O vacancy with 2 added H atoms near the amorphous Al2O3/amorphous InGa3Zn2O8 interface, at a depth of 0.8 Å in amorphous InGa3Zn2O8 from interface 2 by HISS (remark: one site in one model; shallow levels aren't counted; the passivant doesn't stay bonded at the defect) -> preferred charge state for a Fermi level at the valence band top of amorphous InGa3Zn2O8 4 e, charge state of lowest formation energy at the conduction band minimum of amorphous InGa3Zn2O8 2 e
F_i near the a-HfO2/a-InGa3Zn2O8 interface, interface 1, 0.1 Å inside the a-HfO2, the +1 charge state binding to 1 Hf and 1 Zn, the -1 state to 2 Hf and 1 Zn by hybrid DFT (HSE06) (remark: one site in one model; shallow levels aren't counted) -> preferred charge state for a Fermi level at the valence band top of amorphous InGa3Zn2O8 1 e, charge state of lowest formation energy at the conduction band minimum of amorphous InGa3Zn2O8 -1 e